DFT results

compound & symmetry & case & theory & remark & Cd 3d core-electron binding energy shift (ΔCEBE) relative to the pristine lattice [eV] & Cd 3d initial-state CLS vs. defect-free bulk [eV] & core-hole screening component of the cadmium 3d XPS chemical shift vs. the defect-free crystal [eV] \\
\hline
zincblende cadmium telluride & F-43m & tellurium-on-cadmium antisite defect (Te_Cd), charge +2, atom: Cd with 4 Te at 2.81 to 2.94 Å, 4.7 Å from the defect & r2SCAN ΔSCF & such values missed their lab check, which had only other elements & 0.54 & 0.58 & -0.04 \\